Q: What does LDA give for the Σ7(321)[-111] symmetric tilt GB of CsCl-type NiAl with Mn replacing Al (1.09 solute atoms/nm²)?
A: The Mn dopant magnetic moment is 3.36 Bohr magnetons.

Q: What does LDA give for the MnP-type NiSi (111) twin boundary with Mn in place of Ni (2.63 solute atoms/nm²)?
A: The Mn dopant magnetic moment is 1.56 Bohr magnetons.

Task: estimate the GGA-PBEsol result for Mn substituting for Si at the (131) twin boundary in C54 TiSi2 (1.37 solute atoms per nm², with a the shortest axis and c the longest).
Answer: Mn dopant magnetic moment 2.69 Bohr magnetons